Simulation summary

With r2SCAN+rVV10, we obtain for a surface Rh atom (bonded to 9 Rh, and to O of the adsorbate; 0.1 Å above the adsorbate-free surface's top heavy atom) beside the adsorbed product of the step W(CO)5* → W(CO)4* + CO* (earlier: W(CO)6 dissociates at its bond to CO) on Rh(111) (clean surface) (at a coverage of 1.01/nm²) (remark: the product may have lower forms) a shortest Rh–Rh bond of 2.64 Å, a max. Rh-Rh bond distance of 2.74 Å and a distance from surface Rh to the bonded O atom of the adsorbate of 2.40 Å.